Calculated properties

Q: What does r2SCAN+U give for orthorhombic Li2FeBr4 [No. 65]?
A: The field gradient Vzz (Li) is -0.024 ×10²¹ V/m², the field gradient's asymmetry (Li) is 0.25, the quadrupole coupling size (Li) is 0.023 MHz, the highest NQR line (Li) is 0.012 MHz, the field gradient Vzz (Fe) is 19.2 ×10²¹ V/m² and the field gradient's asymmetry (Fe) is 0.02.

Q: What does r2SCAN+rVV10 give for monoclinic KBiCuBr5 [No. 15]?
A: The energy above hull is 42 meV/atom, the cohesive energy is 2.85 eV/atom, the density is 4.54 g/cm³ and the formation energy with spin-orbit coupling is -0.932 eV/atom.

Task: estimate the r2SCAN result for triclinic NpMoO4(OH)2 [No. 2].
Answer: formation energy -2.14 eV per atom

Task: estimate the r2SCAN shifted to the HSE06 gap result for monoclinic Ba2Ho(BO3)2Cl [No. 11] (remark: 4f levels left out).
Answer: onset of direct absorption at 1 per μm 6.38 eV, computed onset above band gap 0.56 eV, onset of direct absorption at 10 per μm 7.41 eV, direct absorption at 589 nm 0.00 per μm and efficiency of an ideal solar cell 0.5 μm thick by direct absorption 0.0 %

Q: What does r2SCAN+rVV10 give for tetragonal Cs3Np2OCl10 [No. 139]?
A: The volume is 33.1 Å³ per atom.

Task: estimate the r2SCAN result for rhombohedral lithium hexafluoroarsenate (LiAsF6) [No. 148].
Answer: energy above hull 0.0 meV/atom, cohesive energy 3.80 eV/atom and density 3.53 g/cm³

Task: estimate the r2SCAN result for monoclinic Sc3Cu2Ga4 [No. 12].
Answer: wavelength (dip in reflectance) 410 nm and reflectance (dip in reflectance) 43 %

Q: What does r2SCAN give for tetragonal Ba2PdAu4Ge3 [No. 115]?
A: The permittivity at 633 nm (ε1) is 4.6 and the permittivity at 633 nm (ε2) is 18.

Q: What does r2SCAN give for Ti2NbZn3 [P4/mmm]?
A: The bulk modulus is 129 GPa.

Q: What does r2SCAN+rVV10 give for orthorhombic K2LiInAs2 [No. 64]?
A: The elastic constant (C11) is 63.0 GPa, the elastic constant (C12) is 16.7 GPa, the elastic constant (C13) is 12.0 GPa, the elastic constant (C22) is 47.7 GPa, the elastic constant (C23) is 17.2 GPa and the elastic constant (C33) is 61.8 GPa.

Task: estimate the r2SCAN result for tetragonal NbVSn [No. 107].
Answer: mean Bader basin volume (Nb) 17.7 Å³, mean Bader basin volume (V) 13.2 Å³ and mean Bader basin volume (Sn) 21.8 Å³

Task: estimate the r2SCAN result for Sc5NiRu4 [P4/mmm].
Answer: field gradient Vzz (Ni) -1.80 ×10²¹ V/m², field gradient's asymmetry (Ni) 0.00, quadrupole coupling size (Ni) 7.05 MHz and highest NQR line (Ni) 3.53 MHz